Computed values

DFT-PBEsol predicts that a neutral H interstitial in BaTiO3 (space group Pm) (30-atom cell) (remark: doubtful: the cells may differ in a second way, such as a distortion that only some of them made, so their differences needn't come from the stated change) has a maximum atomic displacement in the host lattice of 0.148 Å. DFT-r2SCAN gives neutral interstitial Sc (Sc_i) in ScAl2N3 (space group P63mc) (48 atoms/cell) a maximum atomic displacement in the host lattice of 1.060 Å. DFT-PBEsol gives neutral interstitial Sb (Sb_i) in SbFeSe3 (space group R3) (30 atoms/cell) a maximum atomic displacement in the host lattice of 0.681 Å. DFT-PBEsol gives a neutral In interstitial in AgInS2 (space group Fdd2) (under -1% of biaxial strain in the (110) plane, 32-atom cell) a maximum atomic displacement in the host lattice of 1.983 Å.